At the LDA on r²SCAN+rVV10 geometries level, a polar o-phase (Pca21) HfO2 (001) film with 4 layers of metal ions and vacuum on both sides (c is the polar axis, 2 O per 26 Å² exchanged for F on each surface (2 F per O), faces assigned from the as-cleaved polarization) (remark: not checked against measurements; the film left that phase as it relaxed, and what it became depends on the search) shows a surface excess energy per unit area, averaged over the top and bottom surfaces and referenced to the crystal and free HF and H2O at 0 K of -1.555 J m-2, a ΔE vs. bulk m-phase (P21/c) and free HF and H2O at 0 K of -587.1 meV per cation and an electron potential energy in vacuum outside the positive polar surface minus that outside the negative one of 0.00 eV.

At the r²SCAN+rVV10 level, a polar o-phase (Pca21) Hf0.5Zr0.5O2 (101) film with 8 layers of metal ions and vacuum on both sides (P along c, Hf and Zr ordered on alternate planes, 3 NH substituted for as many O per 37 Å² on each face) (remark: not checked against measurements; includes the effect of the field from its faces' net charge; it may have no barrier to the lower form; only metastable) shows a surface excess energy per unit area, averaged over the top and bottom surfaces and referenced to the crystal and free NH3 and H2O at 0 K of 3.711 J m-2, a ΔE vs. bulk m-phase (P21/c) and free NH3 and H2O at 0 K of 1104.2 meV per cation, a ΔE_rxn of the bare slab with NH3, evolving H2O, per O exchanged for NH (negative if exothermic) of 1.152 eV and an energy relative to the most stable structure found for this film of 76 meV per cation.